Calculated properties

Compound  Symmetry  Case  Theory  Remark  Work function [eV]  lab value
PtPdGeSi(100) surface  Pmn21  thickness t = 5.4 Å  DFT-PBEsol  -  4.70  -
AuGa intermetallic  Pnma  (100) surface plane, thickness t = 12.4 Å  DFT (r2SCAN)  -  4.56  -
CrPAs(100) surface  C2/m  thickness t = 10.9 Å  DFT-PBEsol  doubtful  4.64  -
Ta2NbGe6 (tantalum niobium germanide)  C222  (001) surface plane, thickness t = 6.8 Å  DFT-PBE  -  4.35  -
WMoTe4 (tungsten molybdenum telluride)  Pmn21  ultrathin sheet, 1 layer thick  rVV10  -  4.55  -
PtNiGe  Pmmn  (100) surface, 5.6 Å film  DFT (r2SCAN)  -  4.93  -
Sc4YN5  C2/m  (100) surface, 4.7 Å film  DFT-PBE  -  3.81  -
δ-TiH2  Fm-3m  (110) surface, 9.3 Å film  DFT (r2SCAN)  -  3.08  -
Si3C(11-20) surface  R3m  thickness t = 6.6 Å  DFT (r2SCAN)  -  4.89  -
TaNbC2  P-6m2  (11-20) surface, 11.0 Å film  DFT-PBE  -  4.01  -
B2CTe  R3m  ultrathin sheet, 1 layer thick  optB86b-vdW  doubtful  4.18  -
Au  Fm-3m  (111) surface, 9.4 Å film  DFT-PBEsol  -  5.26  work function = 5.3 eV (single crystal, (111) face)
InGaBi2 intermetallic  P42/nmc  (001) surface plane, thickness t = 4.9 Å  rSCAN  -  4.81  -
TiSnSSe3  -  P substituting for S in a sheet, 1 in 6  DFT-PBE  -  5.83  -
TiMo intermetallic  Cmmm  (010) surface plane, thickness t = 11.7 Å  DFT-PBE  -  4.58  -
LiTa2S4 (lithium tantalum sulfide)  P-3m1  ultrathin sheet, 1 layer thick  DFT (LDA)  -  6.01  -
YAuSn intermetallic  P63mc  (10-10) surface plane, thickness t = 4.1 Å  DFT-PBE  -  4.32  -
Sr2N  R-3m  (11-20) surface, 5.7 Å film  DFT-PBE  -  2.09  -
TaSiAs(100) surface  P4/nmm  thickness t = 5.2 Å  DFT (LDA)  -  4.93  -
TaNI  P3m1  ultrathin sheet, N = 2 layers  vdW-DF-cx  doubtful  3.50  -
antimony telluride (Sb2Te3)  -  P atom occupying a Te lattice site (P_Te) (3-fold site) in a sheet, 3.7% P doping  AM05  -  5.00  -
IrCo2Ni intermetallic  P21/m  (100) surface plane, thickness t = 15.4 Å  DFT-PBE  -  4.69  -
WSiC2  R3m  (11-20) surface, 7.7 Å film  DFT-PBEsol  -  4.69  -
L10 iron platinum(110) surface  -  thickness t = 5.7 Å  DFT-PBEsol  -  5.11  -